When vacancy-mediated migration of sodium in TaN (P-62m) (on Ta's site, paired with a vacancy of Ta) is calculated with PBEsol on r2SCAN geometries (remark: the same calculation in r2SCAN missed its lab check; may not be converged with the cell's size), the Q at fixed vacancy concentration is 4.61 eV.

When the gas-phase dissociative electron attachment e⁻ + MgCp(CF3) → MgCp⁻ + CF3 is calculated with r2SCAN-D4//ωB97X-D3(BJ) (remark: not checked against measurements), the thermodynamic threshold (T = 0 K) is 1.95 eV.

We ran RPBE on rescaled r2SCAN geometries on interstitial argon diffusion in RuO2 (P4_2/mnm) (remark: not checked against measurements; run without spin, though r2SCAN would give the crystal moments; the small cell strains the interstitial, raising its energy; reaching this path from the most stable site may cost more) and found that its [001] migration barrier ΔE_mig without zero-point vibrational energy (ZPVE) is 1.09 eV and its activation energy for migration parallel to [001] including r2SCAN zero-point energy is 1.08 eV.

When a platinum substitutional on tin (Pt_{Sn}) in rutile SnO2 (net spin 1 μB at charge +1 and 0 μB at charge 0) is calculated with HSE06 (remark: such energies were too low in their lab check), the vertical transition energy for radiative electron capture, initial charge state +1 is 1.31 eV, the vertical photoionization energy for electron emission from charge state 0 is 2.72 eV, the vertical optical emission energy, defect to valence band, charge 0 before capture is 0.14 eV and the vertical excitation energy from the VBM to the defect level, initial charge state +1 is 1.55 eV.

We ran LAK ΔSCF on r2SCAN geometries on a Ga atom (neighbours O at 1.84, 1.86 and 1.87 Å; H at 1.66 Å; nearest metal Zn at 2.71 Å; 1.66 Å from the defect) at an O vacancy holding one H (charge +1; as H on metal; the missing O was bonded to 1 Ga and 2 Zn; nearest metals Ga at 1.7 Å, Zn at 1.9 Å, Zn at 3.3 Å, Zn at 3.3 Å and Ga at 3.3 Å) in amorphous GaZnO_x (Ga/Zn = 1/2) (remark: not checked against measurements; a learned potential made the glass; without the cell's charged background, about 0.2 eV higher per unit of positive charge) and found that its Ga 2p core-level shift (CLS) from the mean Ga binding energy in the pristine film is 0.68 eV.

When vacancy-mediated migration of nickel in Nb4N3 (I4/mmm) (on Nb's site, paired with a vacancy of Nb, rich limits set by the pure elements or spontaneous vacancies, ignoring other compounds) is calculated with PBEsol on r2SCAN geometries (remark: the same calculation in r2SCAN missed its lab check; a lower path may be missing; diffusion in real samples may be far faster), the E_a for diffusion, equilibrium c_v, Nb-rich is 5.24 eV and the E_a for diffusion, equilibrium c_v, N-rich is 3.20 eV.

When Ru65Ti35 in the amorphous state (melt-quenched, atoms at rest) is calculated with r2SCAN + Kubo-Greenwood on PBEsol geometries (remark: this method missed its lab check on glasses; one sample is partly crystalline; a learned potential made the glass), the residual resistivity ρ_0 is 136 μΩ-cm.

When an O atom (bonded to 1 In and 3 Zn; 3.44 Å from the defect) at an O vacancy (charge 0; the missing O was bonded to 1 Ga and 2 Zn; nearest metals Ga at 1.5 Å, Zn at 1.7 Å, Zn at 2.2 Å, Zn at 3.1 Å and Zn at 3.2 Å) in amorphous In-Ga-Zn oxide (In:Ga:Zn = 1:1:4) is calculated with r2SCAN (remark: not checked against measurements; a learned potential made the glass; with the core hole its sign may differ), the O 1s XPS binding energy shift (initial-state approximation) referenced to the mean of all O sites in the defect-free film is -0.60 eV and the initial-state contribution to the O 1s binding energy shift, referenced to the same atom with no defect present is 0.01 eV.